First-principles data

K(110)/BaF₂(111) stack | r2SCAN+rVV10 | spacing 2.66 Å